[r2SCAN+rVV10] CsGe (C2/c): total magnetic moment per atom = 0.00 μ_B/atom
[r2SCAN] ErGa7 (Fm-3m) (remark: 4f moments left out): total magnetic moment per atom = 0.00 μ_B/atom
[r2SCAN] TaMoAs2 (P-6m2): total magnetic moment per atom = 0.00 μ_B/atom
[r2SCAN+rVV10] KB3Se5 (P21): total magnetic moment per atom = 0.00 μ_B/atom
[r2SCAN] C54 titanium disilicide: total magnetic moment per atom = 0.00 μ_B/atom
[r2SCAN+U] RbNaMo2O4 (P63/mmc): total magnetic moment per atom = 0.00 μ_B/atom
[r2SCAN] ZnAl2GeN4 (I-4): total magnetic moment per atom = 0.00 μ_B/atom
[r2SCAN] Tc2Os3C (P63/mmc): total magnetic moment per atom = 0.00 μ_B/atom